Calculated properties

pyrite-type platinum diphosphide, (110) surface plane by DFT-r2SCAN => surface energy per unit area 1.98 J m-2